- Ti4N5 (001) surface in I4/m: r²SCAN (remark: on (001), O next to Ti, H to N) r²SCAN co-adsorption energy of adjacent H2O fragments -1.11 eV
- MnRuAs2 in P21/m, (10-1) surface: r²SCAN (remark: on (10−1), next to Mn) r²SCAN co-adsorption energy of adjacent H2O fragments -0.61 eV
- ScMn2Ga5 (114) surface in I4/mmm: r²SCAN (remark: on (114), next to Ga and Sc) r²SCAN co-adsorption energy of adjacent H2O fragments -1.07 eV
- Hf3N in R-3c, (11-23) surface: r²SCAN (remark: on (11−23), next to Hf) r²SCAN co-adsorption energy of adjacent H2O fragments -3.50 eV
- SrCu2Al3 (0001) surface in P6/mmm: r²SCAN (remark: on the SrCu2 side of (0001), O next to Cu and Sr, H to Cu) r²SCAN co-adsorption energy of adjacent H2O fragments -1.76 eV
- low-temperature covellite (CuS), (100) face: r²SCAN (remark: on (100), O next to Cu, H to S) r²SCAN co-adsorption energy of adjacent H2O fragments 0.92 eV
- Sc10In3Te3 in P-62m, (0001) surface: r²SCAN (remark: on the Sc side of (0001), next to Sc) r²SCAN co-adsorption energy of adjacent H2O fragments -2.92 eV
- YFe2Ge2 (001) surface in I4/mmm: r²SCAN (remark: on the Y side of (001), next to Y) r²SCAN co-adsorption energy of adjacent H2O fragments -2.10 eV